Crystal	Symmetry	System	Functional	Defect relaxation volume (243-site supercell) [Å^3]	Minimum interatomic distance between the defect atom and Si [Å]	Δr(P), displacement of the defect atom from the site centre [Å]	QTAIM charge of the P defect atom [e]
NbSi2	P6_222, hexagonal	off-center substitutional P at the Nb site	r2SCAN	2.2	2.30	0.84	-1.04